Compound	Case	Theory	Remark	Result
a free-standing (011) film of 8 cation layers cut from monoclinic (P21/c) HfO2	at +1.5% biaxial strain, bare	r2SCAN+rVV10	the same calculation in HSE06 missed its lab check; the k-mesh can miss a band edge	bulk-referenced ionization potential (average of the two surfaces) 6.25 eV
freestanding ZrO2 membrane with (101) faces and 8 cation layers, derived from the monoclinic P21/c polymorph	clean surface	r2SCAN+rVV10	the same calculation in HSE06 missed its lab check; the k-mesh can miss a band edge	bulk-referenced ionization potential (average of the two surfaces) 6.20 eV
freestanding Hf0.5Zr0.5O2 membrane with (-111) faces and 4 cation layers, derived from the monoclinic P21/c polymorph	Hf planes alternating with Zr planes, no capping or adsorbates	HSE06 on r2SCAN+rVV10 geometries	not checked against measurements; the k-mesh can miss a band edge	IP (average of both sides) 7.53 eV; electron affinity χ (two-surface average) 2.41 eV; computed electronic band gap (counting any surface states) 5.1 eV
freestanding (110) film of cubic-phase CeO2 (fluorite, space group Fm-3m) with a thickness of 3 cation layers	clean surface	one-shot HSE06 on r2SCAN+rVV10 orbitals and geometries	this method missed its lab check; the k-mesh can miss a band edge	bulk-referenced ionization potential (average of the two surfaces) 5.83 eV